Within r2SCAN+D3(BJ), antimony trisulfide in P2_1/c, #14 is found to have a shortest distance from Sb to its first shell of neighbours of 2.435 Å and a longest distance from Sb to its first shell of neighbours of 2.522 Å.